{"formula": "Al3CuY3Si2", "sg": "P-62m", "xc": "r²SCAN", "mean atomic volume [Å³ per atom]": 19}
{"formula": "Bi5InCa2", "sg": "I4/mmm", "case": "neutral Ca-on-In antisite defect, supercell of 32 atoms", "xc": "r²SCAN", "DOS within ~0.4 eV of EF [states/eV per atom]": 0.484}
{"formula": "ZnCdHg2Te4", "sg": "Cm", "xc": "PBEsol", "volumetric mass density [g/cc]": 6.877, "mean distance to the closest neighbouring atom [Å]": 2.738, "lattice constant a [Å]": 30.73, "unit cell dimension b [Å]": 4.517, "cell length c [Å]": 7.837, "angle β between the conventional lattice vectors a and c [deg]": 104.7}
{"formula": "CuNi3", "sg": "P4/mmm", "case": "(110) surface, 3.5 Å thick layer", "xc": "r²SCAN", "magnetic moment per atom [μB per atom]": 0.5}
{"formula": "BiGa2AlN4", "sg": "Ama2", "xc": "HSE12", "theoretical E_gap [eV]": 1.1}
{"formula": "Zr3Hf3CN5", "sg": "Pmm2", "case": "neutral missing N atom (site 4 of 5), pure-element reservoirs, 24-atom supercell", "xc": "r²SCAN", "defect formation energy [eV]": 3.7}
{"formula": "Sc3AuAl2", "sg": "P4/mmm", "case": "(110) surface, 4.8 Å film", "xc": "r²SCAN", "surface energy γ [J/m^2]": 1.4}
{"formula": "ZrGe2O6", "sg": "C2/c", "xc": "r²SCAN", "lattice constant a [Å]": 10.24, "unit cell dimension b [Å]": 9.357, "cell length c [Å]": 5.659}
{"formula": "AlCuAu", "sg": "Ama2", "xc": "r²SCAN+D4", "remark": "doubtful", "DOS within ~0.4 eV of EF [states/eV per atom]": 0.238}
{"formula": "Bi2Rh2Y", "sg": "Pmmn", "xc": "PBEsol", "DOS within ~0.2 eV of EF [states/eV per atom]": 0.593}
{"formula": "SnBiSe3", "sg": "P21/m", "case": "(010) surface, 6.0 Å film", "xc": "LDA", "remark": "doubtful: it includes the strain energy of another functional's geometry", "surface energy γ [J/m^2]": 0.5}
{"formula": "Ni5Mo", "sg": "F-43m", "case": "Re-for-Mo substitution, site fraction 1/4", "xc": "LDA", "DOS within ~0.4 eV of EF [states/eV per atom]": 1.069}
{"formula": "TaHf3S2TeSe5", "sg": "Pm", "xc": "HSE06+D3(BJ)", "formation enthalpy [eV/atom]": -1.3}
{"formula": "Sn3PtRh2La3", "sg": "P31m", "case": "neutral Pt-on-Rh antisite defect, pure-element reservoirs, 27-atom supercell", "xc": "BEEF-vdW", "remark": "doubtful: it includes the strain energy of another functional's geometry", "defect formation energy [eV]": -0.6}
{"formula": "Ag4La3Ba", "sg": "P4/mmm", "case": "Mg-for-Ag substitution, site fraction 1/16", "xc": "r²SCAN", "DOS within ~0.4 eV of EF [states/eV per atom]": 0.892}
{"formula": "SnCu3", "sg": "P63/mmc", "case": "Cd-for-Cu substitution, site fraction 1/18", "xc": "r²SCAN+SOC", "DOS within ~0.4 eV of EF [states/eV per atom]": 0.241}
{"formula": "ZnCdO2", "sg": "Cmc21", "case": "(010) surface, 6.3 Å thick layer", "xc": "HSEsol", "remark": "doubtful: this k-mesh is coarse for a metal", "VBM depth below vacuum [eV]": 6.2}
{"formula": "Ti3CN2", "sg": "Cmcm", "case": "(110) surface, 8.0 Å film", "xc": "r²SCAN+rVV10", "surface energy γ [J/m^2]": 2.5}
{"formula": "Al2CuPd", "sg": "Fm-3m", "case": "(110) surface, 8.5 Å thick layer", "xc": "r²SCAN", "work function [eV]": 4.8}
{"formula": "Pt2LuSi2", "sg": "P4/nmm", "case": "Hf-for-Lu substitution, site fraction 1/8", "xc": "r²SCAN+SOC", "DOS within ~0.4 eV of EF [states/eV per atom]": 0.419}
{"formula": "CrPt5", "sg": "Cmmm", "case": "(010) surface, 11.7 Å film", "xc": "PET-OMat-S (machine-learned potential)", "surface energy γ [J/m^2]": 1.7}
{"formula": "CdSnSe2", "sg": "P-1", "case": "neutral Cd vacancy (site 1 of 2), 24-atom cell, from the pure elements", "xc": "r²SCAN+D3(BJ)", "defect formation energy [eV]": 1.0}
{"formula": "Nb2O5", "sg": "C2/m", "xc": "vdW-DF-cx", "remark": "doubtful: it relaxed to a cell whose proportions differ from the given one's by over 8%", "bulk modulus K [GPa]": 64}
{"formula": "Al2Co", "sg": "P4/mmm", "case": "Sn-for-Al substitution, site fraction 1/16", "xc": "WC", "DOS within ~0.4 eV of EF [states/eV per atom]": 0.475}
{"formula": "Pd3Au2Al", "sg": "Cmmm", "xc": "PET-OMat-S (machine-learned potential)", "formation enthalpy [eV/atom]": -0.5}
{"formula": "Mo3TiHf2N6", "sg": "P1", "case": "neutral missing N atom (site 1 of 2), pure-element reservoirs, 36-atom supercell", "xc": "HSE06", "remark": "doubtful: it includes the strain energy of another functional's geometry", "defect formation energy [eV]": 3.1}
{"formula": "CaPtP", "sg": "P63/mmc", "case": "(11-20) surface, 6.0 Å film", "xc": "PBEsol", "work function [eV]": 4.0}
{"formula": "Zn8Mg12SrBa", "sg": "P-6m2", "xc": "HSE06", "theoretical E_gap [eV]": 0.0}
{"formula": "InNi2La", "sg": "R-3m", "xc": "BLYP", "theoretical E_gap [eV]": 0.0}
{"formula": "Sn3ScMg2", "case": "(100) surface slab, approximately 9 Å in thickness, {110}-oriented in the parent tetragonal frame, indium in place of the outermost magnesium", "xc": "r²SCAN", "work function [eV]": 4.0}
{"formula": "RuLiO3", "sg": "P21/m", "xc": "PBEsol", "GH [GPa]": 26.54, "aggregate Young's modulus Y (VRH) [GPa]": 69.60, "Poisson's ratio (Voigt–Reuss–Hill average)": 0.311, "longitudinal sound speed in the polycrystalline material [km/s]": 4.645, "transverse wave speed cT in a polycrystalline solid [km/s]": 2.432, "θD^el [K]": 358.4}
{"formula": "lithium oxide", "sg": "P42/mnm", "case": "(100) surface, 10.7 Å thick layer", "xc": "EV93", "electron affinity χ [eV]": 1.2}